compound, symmetry, system, functional, remark, result
GaAl₂As₃, No. 156, (0001)-plane biaxial strain: -1.2%, GFN1-xTB (tight binding), -, lowest ω_opt(Γ) (< 0 if imaginary) 40.57 1/cm
Hf₂SiGeO₈, No. 10, -, PBEsol, -, "lowest ω_opt(Γ) (< 0 if imaginary) 95.24 1/cm; relative permittivity ε_r (electronic contribution, averaged over directions) 4.492; orientationally averaged refractive index in the long-wavelength limit 2.119"
hexagonal CdTe, No. 186, (0001)-plane biaxial strain: +0.8%, WC, -, lowest ω_opt(Γ) (< 0 if imaginary) 24.71 1/cm
TaNb3N4, Pmm2, -, PET-MAD-S 1.6 (machine-learned potential), -, lowest ω_opt(Γ) (< 0 if imaginary) 117.4 1/cm
W₂S₃Se, No. 25, uniaxial strain ε = -1% along [001], PET-OMAD-S+D3(BJ) (machine-learned potential), -, lowest ω_opt(Γ) (< 0 if imaginary) 30.55 1/cm
ZrGeSi2O8, P3m1, -, MACE-MPA-0 (machine-learned potential), -, lowest ω_opt(Γ) (< 0 if imaginary) -189.3 1/cm
HfZrTi₂O₈, No. 25, -, MACE-MPA-0+D3(BJ) (machine-learned potential), -, lowest ω_opt(Γ) (< 0 if imaginary) -133.2 1/cm
Ba2CdHgSe4, Pmn21, -, MACE-MPA-0 (machine-learned potential), -, lowest ω_opt(Γ) (< 0 if imaginary) 20.38 1/cm
HfSe₂, -, "two-dimensional crystal, biaxial strain ε_∥ = +1.6%", r2SCAN, -, lowest ω_opt(Γ) (< 0 if imaginary) 102.3 1/cm
Mg₂AlTaO₆, No. 225, -, PBE, -, lowest ω_opt(Γ) (< 0 if imaginary) -307.0 1/cm
CuAu-I-type MnPt, -, -, PBEsol, not the ground state, lowest ω_opt(Γ) (< 0 if imaginary) 181.6 1/cm
SrCuN, No. 194, -, PBE, -, lowest ω_opt(Γ) (< 0 if imaginary) 95.96 1/cm
InAlSb₂, No. 160, lattice parameters set to GaAlSb₂ values, PET-MAD-S 1.6 (machine-learned potential), -, lowest ω_opt(Γ) (< 0 if imaginary) 25.49 1/cm
Fe₂PtPd₂Ni₃, No. 25, -, EAM (force field), -, lowest ω_opt(Γ) (< 0 if imaginary) 102.3 1/cm
rocksalt ZrN, No. 225, (001)-plane biaxial strain: +1%, LDA, -, lowest ω_opt(Γ) (< 0 if imaginary) 479.9 1/cm
PbVN₂F₂, No. 6, -, PET-OMat-S (machine-learned potential), -, lowest ω_opt(Γ) (< 0 if imaginary) -86.25 1/cm